Computed values

Cs2AgTlCl4F2 in I4/mmm | r2SCANh (remark: doubtful: the cell and its end members may not have kept one structure) | excess enthalpy over a mechanical mixture of Fm-3m Cs2AgTlF6 and Fm-3m Cs2AgTlCl6: 29.35 meV atom⁻¹